Compound & Space group & Theory & ΔE$_{f}$ [eV atom⁻¹] & observed \\
\hline
Bi$_{2}$ScAlO$_{6}$ & I4/m & DFT-PBEsol & -2.27 & - \\
α-cristobalite SiO$_{2}$ & - & DFT-PBEsol & -2.85 & formation enthalpy = -907.6 kJ/mol (low-cristobalite, 298 K) \\